orthorhombic Br7 Cl1 Li4 Mn2 (Imm2), middle pair by PET-OMat-S (machine-learned potential) -> interaction energy of the pair (negative for attraction) -0.016 eV